Computed values

When LiSr2CuO4 (space group P4/mmm) is calculated with GGA-PBEsol, the formation energy is -2.03 eV/atom.
We ran PET-OMat-S (machine-learned potential) on NbPdGeSi (space group Pmn21) and found that its formation energy is -0.31 eV/atom.
When Ca2LaS3 (space group P-3m1) is calculated with HSE, the formation energy is -2.30 eV/atom.
When BaInGa2Ge (space group Imm2) is calculated with HSE, the formation energy is -0.39 eV/atom.
When TiV3NiZn (space group I4/mmm) is calculated with HSE, the formation energy is -0.06 eV/atom.
We ran PET-OMAD-S (machine-learned potential) on LaRhH6 (space group R-3m) (remark: doubtful: it relaxed to a cell whose proportions differ from the given one's by over 8%) and found that its formation energy is -0.31 eV/atom.
When KTlS (space group P3m1) is calculated with SCAN+rVV10, the formation energy is -0.87 eV/atom.
When NaSnS2 (space group R-3m) is calculated with r2SCAN+SOC, the formation energy is -0.82 eV/atom.